Task: estimate the GGA-PBEsol result for magnesium-doped Hf0.75Zr0.25O2, antipolar orthorhombic phase (Pbca), 6.25% of cation sites doped, 3.12% of oxygen sites vacant as compensation (relaxed lattice parameters and positions (zero stress), one Hf23Zr7Mg2O62 SQS, no configurational averaging) (remark: not checked against measurements).
Answer: pseudocubic lattice parameter, shortest axis 5.002 Å, middle pseudocubic lattice parameter 5.077 Å and longest pseudocubic lattice parameter 5.187 Å

Task: estimate the GGA-PBEsol result for gallium-doped ZrO2, antipolar orthorhombic phase (Pbca), 6.25% of cation sites doped, 1.56% of oxygen sites vacant as compensation (coherent with the (111) plane of the polar phase at 0% biaxial strain, in its own most stable orientation, one SQS supercell (Zr30Ga2O63)) (remark: not checked against measurements).
Answer: pseudocubic lattice parameter, shortest axis 5.010 Å, middle pseudocubic lattice parameter 5.075 Å and longest pseudocubic lattice parameter 5.232 Å

Task: estimate the r²SCAN+rVV10 result for polar o-phase (Pca21) ZrO2 containing uncompensated O vacancies at a site concentration of 1.56% (epitaxially constrained to the polar phase's 0% biaxially strained (001) plane, in its own most stable orientation, Zr32O63 cell) (remark: not checked against measurements).
Answer: pseudocubic lattice parameter, shortest axis 5.061 Å, middle pseudocubic lattice parameter 5.074 Å and longest pseudocubic lattice parameter 5.270 Å

Task: estimate the r²SCAN+rVV10 result for polar Pca2₁ Hf0.5Zr0.5O2 containing Ba on 6.25% of cation sites together with compensating O-site vacancies on 3.12% of O sites (coherent with the (111) plane of the polar phase at 0% biaxial strain, in its own most stable orientation, one SQS supercell (Hf15Zr15Ba2O62)) (remark: not checked against measurements).
Answer: pseudocubic lattice parameter, shortest axis 5.034 Å, middle pseudocubic lattice parameter 5.118 Å and longest pseudocubic lattice parameter 5.297 Å

Q: What does r²SCAN give for erbium-doped Hf0.5Zr0.5O2, antipolar orthorhombic phase (Pbca), 6.25% of cation sites doped, 1.56% of oxygen sites vacant as compensation (coherent with the (111) plane of the polar phase at -2% biaxial strain, in its own most stable orientation, one SQS supercell (Hf15Zr15Er2O63)) (remark: not checked against measurements)?
A: The pseudocubic lattice parameter, shortest axis is 5.006 Å, the middle pseudocubic lattice parameter is 5.074 Å and the longest pseudocubic lattice parameter is 5.224 Å.

Task: estimate the r²SCAN result for orthorhombic antipolar Hf0.5Zr0.5O2 (space group No. 61, Pbca) containing titanium on 12.5% of its cation sites (coherent with the (111) plane of the polar phase at +2% biaxial strain, in its own most stable orientation, one SQS supercell (Hf14Zr14Ti4O64)) (remark: not checked against measurements).
Answer: pseudocubic lattice parameter, shortest axis 5.035 Å, middle pseudocubic lattice parameter 5.091 Å and longest pseudocubic lattice parameter 5.275 Å

Q: What does GGA-PBEsol give for vacancy-compensated C-doped HfO2 (monoclinic, P21/c) with 1.56% C on anion sites and 1.56% vacancies on O sites (Hf32CO62 cell at its equilibrium lattice parameters) (remark: not checked against measurements)?
A: The pseudocubic lattice parameter, shortest axis is 5.106 Å, the middle pseudocubic lattice parameter is 5.175 Å and the longest pseudocubic lattice parameter is 5.286 Å.

Q: What does r²SCAN+rVV10 give for non-polar orthorhombic (Pbcn) Hf0.5Zr0.5O2 with Ge on 3.12% of the cation sites and Ti on 3.12% of the cation sites (stress-free, one quasi-random Hf15Zr15GeTiO64 cell) (remark: not checked against measurements)?
A: The pseudocubic lattice parameter, shortest axis is 4.939 Å, the middle pseudocubic lattice parameter is 5.164 Å and the longest pseudocubic lattice parameter is 5.631 Å.

Q: What does r²SCAN+rVV10 give for polar orthorhombic (Pca21) HfO2 with Y on 6.25% of the cation sites and compensating vacancies on 1.56% of the O sites (clamped to the polar phase's (001) plane at -3% biaxial strain, in its own lowest orientation, one quasi-random Hf30Y2O63 cell) (remark: not checked against measurements)?
A: The pseudocubic lattice parameter, shortest axis is 4.883 Å, the middle pseudocubic lattice parameter is 5.087 Å and the longest pseudocubic lattice parameter is 5.305 Å.

Task: estimate the LDA result for (La, Si)-codoped HfO2 in the antipolar Pbca structure (12.5% and 6.25% cation substitution, respectively, with compensating vacancies at 3.12% of O sites) (relaxed lattice parameters and positions (zero stress), one Hf26La4Si2O62 SQS, no configurational averaging) (remark: not checked against measurements).
Answer: pseudocubic lattice parameter, shortest axis 5.009 Å, middle pseudocubic lattice parameter 5.079 Å and longest pseudocubic lattice parameter 5.228 Å

Q: What does r²SCAN give for Pbcn-phase HfO2 with Al and Ta substituting 6.25% and 6.25% of the cations, respectively (coherent with the (001) plane of the polar phase at -2% biaxial strain, in its own most stable orientation, one SQS supercell (Hf28Al2Ta2O64)) (remark: not checked against measurements)?
A: The pseudocubic lattice parameter, shortest axis is 4.891 Å, the middle pseudocubic lattice parameter is 5.151 Å and the longest pseudocubic lattice parameter is 5.693 Å.

Task: estimate the GGA-PBEsol result for m-Hf0.5Zr0.5O2 (space group P21/c) with substitutional Y at 6.25% of cation sites and Cl at 3.12% of anion sites (relaxed lattice parameters and positions (zero stress), one Hf15Zr15Y2O62Cl2 SQS, no configurational averaging) (remark: not checked against measurements).
Answer: pseudocubic lattice parameter, shortest axis 5.140 Å, middle pseudocubic lattice parameter 5.264 Å and longest pseudocubic lattice parameter 5.267 Å

Q: What does LDA give for orthorhombic antipolar ZrO2 (space group No. 61, Pbca) containing titanium on 12.5% of its cation sites (coherent with the (001) plane of the polar phase at +2% biaxial strain, in its own most stable orientation, one SQS supercell (Zr28Ti4O64)) (remark: not checked against measurements)?
A: The pseudocubic lattice parameter, shortest axis is 4.862 Å, the middle pseudocubic lattice parameter is 5.071 Å and the longest pseudocubic lattice parameter is 5.289 Å.

Q: What does GGA-PBEsol give for antipolar orthorhombic (Pbca) ZrO2 with Mg on 6.25% of the cation sites and Mo on 6.25% of the cation sites (stress-free, one quasi-random Zr28Mg2Mo2O64 cell) (remark: not checked against measurements)?
A: The pseudocubic lattice parameter, shortest axis is 5.001 Å, the middle pseudocubic lattice parameter is 5.060 Å and the longest pseudocubic lattice parameter is 5.225 Å.

Task: estimate the LDA result for N-doped tetragonal (P42/nmc) Hf0.5Zr0.5O2 with N on 3.12% of anion sites and charge-compensating O vacancies on 1.56% of O sites (coherent with the (001) plane of the polar phase at -2% biaxial strain, in its own most stable orientation, one SQS supercell (Hf16Zr16O61N2)) (remark: not checked against measurements).
Answer: pseudocubic lattice parameter, shortest axis 4.899 Å, middle pseudocubic lattice parameter 5.059 Å and longest pseudocubic lattice parameter 5.090 Å

Q: What does LDA give for antipolar orthorhombic (Pbca) ZrO2 with Al on 6.25% of the cation sites and compensating vacancies on 1.56% of the O sites, with the dopants filling adjacent cation planes in turn, normal to the polar phase's b axis (stress-free, Zr30Al2O63 cell) (remark: not checked against measurements)?
A: The pseudocubic lattice parameter, shortest axis is 4.974 Å, the middle pseudocubic lattice parameter is 5.016 Å and the longest pseudocubic lattice parameter is 5.183 Å.